At the r²SCAN+U level, the Mg₄MnO₅(201) surface (space group No. 12) (outermost layer a half-occupied layer of O, subsurface Mg and O) shows a surface energy of 1.43 J/m². At the DFT-r2SCAN level, the (010) surface of PuOsB4 (space group Cmmm) (ending in Pu over 2 B) shows a surface energy of 2.60 J/m².